[rev-vdW-DF2//r2SCAN+rVV10] otherwise H-covered Si(110), reaction SiHCl3(g) → SiHCl2* + Cl* (dissociative adsorption) at two bonded surface atoms (bare Si and bare Si), 1.25 nm² cell (remark: not checked against measurements): adsorption energy prior to reaction, negative for binding = -0.38 eV, reaction energy ΔE, separated reactants → product = -2.21 eV
[HSE06-D3(BJ)//r2SCAN+rVV10] α-cristobalite SiO₂(101) terminated by 4.9 non-geminal single silanol groups per nm², reaction O-Co(C5H5)* + H2O → O-Co(OH)* + CpH (co-reactant's ligand exchange; following O-H* + CoCp2 → O-Co(C5H5)* + CpH; the grafted Co is bonded to one O and one OH of the surface), 1.63 nm² cell (remark: not checked against measurements; its electronic state is in doubt; the reference surface isn't in its lowest form; the reference surface relaxed to a lower form): adsorption energy prior to reaction, negative for binding = -0.50 eV